Simulation summary

cubic spinel cadmium indate, ε_biax = +1% in the (110) plane | GGA-PBEsol (remark: doubtful) | average high-frequency dielectric constant 5.120 | directionally averaged long-wavelength refractive index 2.263
HfO5Y2 (C2/c) | r²SCAN+D3(BJ)-ATM | average high-frequency dielectric constant 3.926 | directionally averaged long-wavelength refractive index 1.982
GaK2O4Y (P2/m) | GGA-PBEsol | average high-frequency dielectric constant 3.862 | directionally averaged long-wavelength refractive index 1.965
LaSe2 (Immm), +2.25% biaxial strain in the (010) plane, other dimensions held | GGA-PBEsol (remark: doubtful) | average high-frequency dielectric constant 7.490 | directionally averaged long-wavelength refractive index 2.737
CsK4Cl5 (Immm) | LDA | average high-frequency dielectric constant 2.424 | directionally averaged long-wavelength refractive index 1.557
NaLiZnS2 (P3m1) | GGA-PBEsol | average high-frequency dielectric constant 4.854 | directionally averaged long-wavelength refractive index 2.203
CsH2As (C2) | LDA | average high-frequency dielectric constant 4.235 | directionally averaged long-wavelength refractive index 2.058 | wavenumber of the lowest-lying optical phonon at the Brillouin zone centre (negative if imaginary) 61.23 cm⁻¹
Bi2CdHfO6 (R3) | LDA | average high-frequency dielectric constant 5.812 | directionally averaged long-wavelength refractive index 2.411 | n_e − n_o -0.113
BHg2LiSe4 (I-4), ε_biax = -3% in the (001) plane | GGA-PBEsol (remark: doubtful) | average high-frequency dielectric constant 9.451 | directionally averaged long-wavelength refractive index 3.074
Y2VAsO8 (I-4m2) | LDA | average high-frequency dielectric constant 3.996 | directionally averaged long-wavelength refractive index 1.999 | n_e − n_o 0.179
Ag3NbS2Se2 (Cmm2) | r²SCAN | average high-frequency dielectric constant 5.001 | directionally averaged long-wavelength refractive index 2.236
Se4Te3Y4 (C2/m) | r²SCAN | average high-frequency dielectric constant 7.594 | directionally averaged long-wavelength refractive index 2.756
Cl6KNaZr (I-4) | r²SCAN+D3(BJ)-ATM | average high-frequency dielectric constant 2.928 | directionally averaged long-wavelength refractive index 1.711 | n_e − n_o -0.006
SrCu2SiS4 (I-42m), +3.6% biaxial strain in the (001) plane | SOGGA (remark: doubtful) | average high-frequency dielectric constant 7.406 | directionally averaged long-wavelength refractive index 2.721
AgLi2NaO4Zr (Cm) | GGA-PBEsol | average high-frequency dielectric constant 4.225 | directionally averaged long-wavelength refractive index 2.055
BeCd3Te4 (R3m) | GGA-PBEsol (remark: doubtful) | average high-frequency dielectric constant 8.556 | directionally averaged long-wavelength refractive index 2.925
CsK3Au2Sb2 (Pm), on the lattice of CsK3Au2As2 | r²SCAN (remark: doubtful) | average high-frequency dielectric constant 7.253 | directionally averaged long-wavelength refractive index 2.693
ordered Mg0.25Cd0.5Zn0.25Se (Pm), pressure: 2 GPa | r²SCAN+D3(BJ) | average high-frequency dielectric constant 5.705 | directionally averaged long-wavelength refractive index 2.389
AsCl4Rb (C2) | HLE16 | average high-frequency dielectric constant 2.507 | directionally averaged long-wavelength refractive index 1.583
AgAl2CuSe4 (I-42m) | GGA-PBEsol (remark: doubtful) | average high-frequency dielectric constant 8.212 | directionally averaged long-wavelength refractive index 2.866
Ag3AuCsRbSb2 (Cm) | N12 (remark: doubtful) | average high-frequency dielectric constant 10.75 | directionally averaged long-wavelength refractive index 3.278
Ba3GeO2S3 (Cmm2) | r²SCAN+D3(BJ) | average high-frequency dielectric constant 4.137 | directionally averaged long-wavelength refractive index 2.034
ordered Cd0.5Mg0.5S0.5Se0.5 (Pmn21) | GGA-PBEsol | average high-frequency dielectric constant 5.418 | directionally averaged long-wavelength refractive index 2.328
KScTe2 (R3m) | GGA-PBEsol (remark: doubtful) | average high-frequency dielectric constant 8.566 | directionally averaged long-wavelength refractive index 2.927